Computed values

Within HSE06 on r2SCAN+rVV10 geometries, monolayer boron phosphide on a polar monolayer of α-In2Se3-type Ga2Se3 (2×2 on √3×√3 cells, rotated by 30°, the polar layer strained to fit, the polar layer's dipole towards boron phosphide, which lies on its fourfold side) (remark: not checked against measurements) is found to have a valence band offset (boron phosphide's edge minus the polar layer's) of -0.468 eV, a valence band edge of boron phosphide relative to the vacuum below the polar layer of -6.894 eV, a conduction band offset (boron phosphide's edge minus the polar layer's) of -0.965 eV and a conduction band edge of boron phosphide relative to the vacuum below the polar layer of -5.567 eV.